We ran r2SCAN meta-GGA on Sc2TiCO2 (P63/mmc) and found that its volume is 11.1 Å³/atom.

We ran r2SCAN meta-GGA on Ti$_{5}$Si$_{3}$Te (P2$_{1}$/c) and found that its bulk modulus is 127 GPa.

We ran HSE06 hybrid DFT on SrBi7V8O32 (P1) and found that its calculated band gap with spin-orbit coupling is 1.17 eV.

When W$_{3}$Te$_{2}$Se$_{4}$ (Cmcm) is calculated with G0W0 with spin-orbit coupling, the calculated band gap is 1.10 eV.

When Cr$_{3}$Si$_{5}$B (Cmcm) is calculated with r2SCAN meta-GGA, the formation energy is -0.24 eV/atom.

When a (120)-oriented Y$_{7}$CdGa$_{16}$ surface (Amm2) is calculated with r2SCAN meta-GGA, the surface energy is 1.01 J/m2.

When RbSc$_{12}$In$_{11}$Ta$_{4}$Se$_{36}$ (P-6m2) is calculated with r²SCAN+rVV10, the formation energy is -1.24 eV/atom.

When the (110) surface of Mn5Co24 (I-43m) is calculated with r2SCAN meta-GGA, the work function is 4.47 eV.